{"compound": "LaTi3SnSb3 (lanthanum titanium tin antimonide)", "space_group": "P3m1", "method": "r2SCAN meta-GGA", "remark": "the magnetic order is undecided", "maximum local moment m_max [Bohr magnetons]": 0.28, "saturation magnetisation μ_0M_s [T]": 0.02, "absolute spin polarisation at the Fermi level [%]": 12, "E(lowest non-FM order) − E(FM) [meV per magnetic atom]": 1}
{"compound": "Ba-Pd-In compound Ba2Pd2In", "space_group": "Immm", "method": "r2SCAN meta-GGA", "remark": "the magnetic order is undecided", "maximum local moment m_max [Bohr magnetons]": 0.04, "saturation magnetisation μ_0M_s [T]": 0.03, "absolute spin polarisation at the Fermi level [%]": 31}
{"compound": "Ni2RhPt2", "space_group": "I4mm", "method": "r2SCAN meta-GGA", "maximum local moment m_max [Bohr magnetons]": 1.03, "saturation magnetisation μ_0M_s [T]": 0.62, "absolute spin polarisation at the Fermi level [%]": 56, "E(lowest non-FM order) − E(FM) [meV per magnetic atom]": 5.3}
{"compound": "U2Co3Ge (uranium cobalt germanide)", "space_group": "P63/mmc", "method": "r2SCAN meta-GGA", "remark": "the magnetic order is undecided", "maximum local moment m_max [Bohr magnetons]": 0.98, "saturation magnetisation μ_0M_s [T]": 0.00, "absolute spin polarisation at the Fermi level [%]": 0.0}